Calculated properties

monoclinic Cu2BiF8 (C2/m, no. 12)
functional: PBEsol+DMFT
long-time d-shell moment in the paramagnet (maximum over sites): 0.976 μB
instantaneous d-shell moment (maximum over sites): 1.058 μB

defect chalcopyrite manganese gallium selenide
functional: PBEsol+DMFT
long-time d-shell moment in the paramagnet (maximum over sites): 4.794 μB
instantaneous d-shell moment (maximum over sites): 4.816 μB

CaAg2O4 (I41/a), Cu substituting for Ag, 1 in 8
functional: PBEsol+DMFT
long-time d-shell moment in the paramagnet (maximum over sites): 0.014 μB
instantaneous d-shell moment (maximum over sites): 0.818 μB

rhombohedral Mn3Ge2 (R-3m, no. 166)
functional: PBEsol+DMFT
long-time d-shell moment in the paramagnet (maximum over sites): 2.286 μB
instantaneous d-shell moment (maximum over sites): 2.850 μB

Li2Cd2Ti (P4/m)
functional: PBEsol+DMFT
long-time d-shell moment in the paramagnet (maximum over sites): 1.887 μB
instantaneous d-shell moment (maximum over sites): 2.369 μB

trigonal Sr2LaFe3O9 (P-3m1, no. 164), point defect V_Fe^0 (site 1 of 2), 45 atoms per supercell
functional: PBEsol+DMFT
long-time d-shell moment in the paramagnet (maximum over sites): 3.852 μB
instantaneous d-shell moment (maximum over sites): 3.997 μB

cubic Mn8CN (Fm-3m, no. 225)
functional: PBEsol+DMFT
long-time d-shell moment in the paramagnet (maximum over sites): 3.904 μB
instantaneous d-shell moment (maximum over sites): 3.990 μB

La2Cu2O5 (C2/m)
functional: PBEsol+DMFT
remark: doubtful: the run may have ended in a false, metastable or unconverged electronic or spin state
long-time d-shell moment in the paramagnet (maximum over sites): 0.464 μB
effective mass enhancement: 4.043

tetragonal Mn2FePtNi2 (P4mm, no. 99), (110) facet, 3.8 Å slab
functional: PBEsol+DMFT
long-time d-shell moment in the paramagnet (maximum over sites): 4.098 μB
instantaneous d-shell moment (maximum over sites): 4.167 μB

AgFeZr2F11 (C2/m), Sb substituting for Zr, 1 in 4
functional: PBEsol+DMFT
long-time d-shell moment in the paramagnet (maximum over sites): 3.883 μB
instantaneous d-shell moment (maximum over sites): 3.898 μB

tetragonal Ta2VO6 (P42/mnm, no. 136), point defect Cu_V, 1 of 4 replaced
functional: PBEsol+DMFT
remark: not the ground state
long-time d-shell moment in the paramagnet (maximum over sites): 2.901 μB
instantaneous d-shell moment (maximum over sites): 3.007 μB

orthorhombic Y4MnGe8 (Pmm2, no. 25), point defect V_Y^0 (site 3 of 4), 26 atoms per supercell
functional: PBEsol+DMFT
long-time d-shell moment in the paramagnet (maximum over sites): 1.834 μB
instantaneous d-shell moment (maximum over sites): 2.526 μB

trigonal Ta2CrSe4Te2 (P3m1, no. 156)
functional: PBEsol+DMFT
remark: not the ground state
long-time d-shell moment in the paramagnet (maximum over sites): 1.096 μB
instantaneous d-shell moment (maximum over sites): 2.415 μB

tetragonal CaMg2Pd9 (P4/mmm, no. 123), point defect Zn_Mg, 1 of 4 replaced
functional: PBEsol+DMFT
long-time d-shell moment in the paramagnet (maximum over sites): 0.052 μB
instantaneous d-shell moment (maximum over sites): 0.577 μB

tetragonal Mn2Ir2Co2GaSi (P-4m2, no. 115), point defect In_Ga, 1 of 4 replaced
functional: PBEsol+DMFT
long-time d-shell moment in the paramagnet (maximum over sites): 3.650 μB
instantaneous d-shell moment (maximum over sites): 3.793 μB

tetragonal TiAgZn2 (P4/mmm, no. 123)
functional: PBEsol+DMFT
long-time d-shell moment in the paramagnet (maximum over sites): 0.495 μB
instantaneous d-shell moment (maximum over sites): 1.854 μB
effective mass enhancement: 1.356

Cs2MnSe2 (Ibam), neutral Mn vacancy, 30-atom cell
functional: PBEsol+DMFT
remark: not the ground state
long-time d-shell moment in the paramagnet (maximum over sites): 4.750 μB
instantaneous d-shell moment (maximum over sites): 4.776 μB

FeNiSe4 (P21/c), (001) surface, 11.5 Å film
functional: PBEsol+DMFT
long-time d-shell moment in the paramagnet (maximum over sites): 0.671 μB
instantaneous d-shell moment (maximum over sites): 1.811 μB
effective mass enhancement: 1.556

tetragonal cesium copper tribromide (CsCuBr3) (I4/mmm, no. 139), point defect V_Br^0 (site 1 of 2), 30 atoms per supercell
functional: PBEsol+DMFT
long-time d-shell moment in the paramagnet (maximum over sites): 0.041 μB
instantaneous d-shell moment (maximum over sites): 0.395 μB

iron(II) fluoride (FeF2), slab cut parallel to the (001) plane, thickness ≈ 10 Å
functional: PBEsol+DMFT
remark: not the ground state
long-time d-shell moment in the paramagnet (maximum over sites): 3.911 μB
instantaneous d-shell moment (maximum over sites): 3.925 μB

RuGaO4, slab cut parallel to the (001) plane, ~8 Å slab cut parallel to the {101} planes of the tetragonal parent structure
functional: PBEsol+DMFT
long-time d-shell moment in the paramagnet (maximum over sites): 1.127 μB
instantaneous d-shell moment (maximum over sites): 1.918 μB
effective mass enhancement: 2.280

Fe2Pt2PdNi (Cm), (010) surface, 3.8 Å film
functional: PBEsol+DMFT
long-time d-shell moment in the paramagnet (maximum over sites): 2.935 μB
instantaneous d-shell moment (maximum over sites): 3.053 μB

CaCoSb2 (P4/nmm), (100) surface, 8.5 Å film
functional: PBEsol+DMFT
long-time d-shell moment in the paramagnet (maximum over sites): 0.773 μB
instantaneous d-shell moment (maximum over sites): 1.536 μB
effective mass enhancement: 1.794

cubic K2MnI6 (Fm-3m, no. 225)
functional: PBEsol+DMFT
long-time d-shell moment in the paramagnet (maximum over sites): 3.770 μB
instantaneous d-shell moment (maximum over sites): 3.936 μB

monoclinic SrPd3P (C2/m, no. 12)
functional: PBEsol+DMFT
long-time d-shell moment in the paramagnet (maximum over sites): 0.034 μB
instantaneous d-shell moment (maximum over sites): 0.625 μB

Ta2TiC3 (P-3m1), neutral Ti vacancy, 48-atom cell
functional: PBEsol+DMFT
long-time d-shell moment in the paramagnet (maximum over sites): 0.055 μB
instantaneous d-shell moment (maximum over sites): 1.490 μB

monoclinic Mn2Sn3O8 (C2/m, no. 12), point defect N_O (next to 3 Sn), 1 of 16 replaced
functional: PBEsol+DMFT
long-time d-shell moment in the paramagnet (maximum over sites): 4.855 μB
instantaneous d-shell moment (maximum over sites): 4.870 μB

B2 MnPd (Pm-3m)
functional: PBEsol+DMFT
long-time d-shell moment in the paramagnet (maximum over sites): 3.910 μB
instantaneous d-shell moment (maximum over sites): 3.993 μB

tetragonal MoAl (P4/nmm, no. 129), (100) facet, 4.8 Å slab
functional: PBEsol+DMFT
long-time d-shell moment in the paramagnet (maximum over sites): 0.279 μB
instantaneous d-shell moment (maximum over sites): 1.866 μB
effective mass enhancement: 1.163

cubic TiIrCoSi (F-43m, no. 216), (110) facet, 4.2 Å slab
functional: PBEsol+DMFT
remark: not the ground state
long-time d-shell moment in the paramagnet (maximum over sites): 0.274 μB
instantaneous d-shell moment (maximum over sites): 1.563 μB
effective mass enhancement: 1.290

tetragonal YMn2Ga2C (P4/mmm, no. 123)
functional: PBEsol+DMFT
long-time d-shell moment in the paramagnet (maximum over sites): 1.366 μB
instantaneous d-shell moment (maximum over sites): 2.361 μB

orthorhombic MgNi5P2 (Immm, no. 71), (010) facet, 6.4 Å slab
functional: PBEsol+DMFT
long-time d-shell moment in the paramagnet (maximum over sites): 0.130 μB
instantaneous d-shell moment (maximum over sites): 0.988 μB
effective mass enhancement: 1.401